Simulation summary

Within r2SCAN-D4//ωB97X-D3(BJ), the reactant complex of the gas-phase silylation Ni(acac)2 + Si2H6 → Ni(SiH3)(acac) + SiH3OC(CH3)(CHC(CH3)(O)) (triplet; acac: acetylacetonate) (remark: not checked against measurements; a ground state's spin is unsure) is found to have an enthalpy minus the summed enthalpies of the isolated reactants, all at 298 K of -25.8 kJ mol⁻¹.